Calculated properties

r2SCAN meta-GGA gives a Ti–Mg defect pair (TiZr–MgZr) in monoclinic ZrO2 [P21/c] (charge-state-specific ground-state geometry) (remark: not checked against measurements) a lowest principal value of the elastic dipole (positive if it expands the crystal) (charge -2, Fermi level at the valence band top) of -11.9 eV, a middle principal value of the elastic dipole (positive if it expands the crystal) (charge -2, Fermi level at the valence band top) of -5.3 eV and a highest principal value of the elastic dipole (positive if it expands the crystal) (charge -2, Fermi level at the valence band top) of 0.1 eV. r2SCAN meta-GGA gives a F–Si defect pair (F_{i}–Si_{C}) in 4H-SiC [P63mc] (charge-state-specific ground-state geometry) (remark: not checked against measurements) a lowest principal value of the elastic dipole (positive if it expands the crystal) (charge +1, Fermi level at the valence band top) of 28.2 eV, a middle principal value of the elastic dipole (positive if it expands the crystal) (charge +1, Fermi level at the valence band top) of 30.6 eV and a highest principal value of the elastic dipole (positive if it expands the crystal) (charge +1, Fermi level at the valence band top) of 38.0 eV. r2SCAN meta-GGA predicts that a Hf–F defect pair (HfAl–FO) in α-Al2O3 [R-3c] (charge-state-specific ground-state geometry) (remark: the supercell may bias an open shell's anisotropy; not checked against measurements) has a lowest principal value of the elastic dipole (positive if it expands the crystal) (charge +1, Fermi level at the valence band top) of 11.6 eV, a middle principal value of the elastic dipole (positive if it expands the crystal) (charge +1, Fermi level at the valence band top) of 18.0 eV and a highest principal value of the elastic dipole (positive if it expands the crystal) (charge +1, Fermi level at the valence band top) of 35.6 eV. r2SCAN meta-GGA gives a vacancy–Ba defect pair (VO–BaHf) in monoclinic HfO2 [P21/c] (charge-state-specific ground-state geometry) (remark: not checked against measurements) a lowest principal value of the elastic dipole (positive if it expands the crystal) (charge 0) of 7.2 eV, a middle principal value of the elastic dipole (positive if it expands the crystal) (charge 0) of 11.5 eV and a highest principal value of the elastic dipole (positive if it expands the crystal) (charge 0) of 21.4 eV. r2SCAN meta-GGA predicts that an Y–B defect pair (YAl–BAl) in wurtzite AlN [P63mc] (charge-state-specific ground-state geometry) (remark: not checked against measurements) has a lowest principal value of the elastic dipole (positive if it expands the crystal) (charge 0) of -0.5 eV, a middle principal value of the elastic dipole (positive if it expands the crystal) (charge 0) of 5.0 eV and a highest principal value of the elastic dipole (positive if it expands the crystal) (charge 0) of 20.3 eV. DD-r2SCAN predicts that an Y–Ta defect pair (YHf–TaHf) in ordered Hf0.5Zr0.5O2 [Pc] (ordered phase of the alloy, minimum-energy defect configuration at each q) (remark: the supercell may bias an open shell's anisotropy; not checked against measurements) has a lowest principal value of the elastic dipole (positive if it expands the crystal) (charge -1, Fermi level at the valence band top) of 5.0 eV, a middle principal value of the elastic dipole (positive if it expands the crystal) (charge -1, Fermi level at the valence band top) of 7.7 eV and a highest principal value of the elastic dipole (positive if it expands the crystal) (charge -1, Fermi level at the valence band top) of 11.4 eV.